Calculated properties

Ti6C2N (P42/mnm) by DFT (r2SCAN) -> magnetic moment per atom 0.0 Bohr magnetons per atom